FeNbO₄ [Pnc2, No. 30] by r2SCAN+rVV10 => largest atomic moment 3.85 μB, magnetisation 0.00 T, lead of parallel spins over the best other order -107 meV per magnetic atom
Na4TlCl5 [I4/m] by r2SCAN+rVV10 => net moment 0.00 μB per atom
LiPRb₂ [Cmcm, No. 63] by LAK => energy of formation -0.47 eV per atom
BCSc [P6₃/mmc, No. 194] by the RPA on formation and cohesion (on PBEsol's orbitals) => cohesive energy by the RPA 6.01 eV per atom, formation energy by the RPA -0.65 eV per atom
BrF₃K₂Pd [Pmc2₁, No. 26] by HSE06 => computed band gap 2.53 eV
C₂EuRh [Amm2, No. 38] by r2SCAN => volume 14.5 Å³ per atom
CMnN₂ [R3̄m, No. 166] by r2SCAN+rVV10 => net moment 0.00 μB per atom
La2Ti2Ge2O11 [C2/m] by r2SCAN => energy of formation -2.94 eV per atom